Simulation summary

DFT (r2SCAN) run on MgPd3Au2 (space group Cmmm) finished: electric field gradient V_zz at Mg = 0.16 ×10²¹ V/m², asymmetry parameter η of the Mg EFG tensor = 0.61, Mg quadrupolar coupling magnitude = 0.783 MHz, highest ν_NQR(Mg) = 0.221 MHz
DFT (r2SCAN) run on Y2RhSbO7 (space group Imma) finished: energy above the ground-state hull = 0.0 meV/atom, cohesion energy = 5.84 eV per atom, ρ = 6.36 g/cm³, ΔE_f with SOC = -2.557 eV per atom